Calculated properties

crystal	space group	case	theory	remark	IP [eV]
MoSeTe	P6_3mc, #186	free-standing 2D crystal, 2 ML	PBE0@PBE	doubtful	4.7
Pb2SSe(1 1 0) surface	P2/m, #10	film 3.7 angstroms in thickness	DFT-LDA	-	4.2
BiSbSeTe2	R3m, #160	free-standing 2D crystal, 2 ML	r2SCAN meta-GGA	doubtful	4.9
rutile GeO2(1 0 1) surface	P4_2/mnm, #136	film 7.3 angstroms in thickness	DFT (PBE)	-	7.3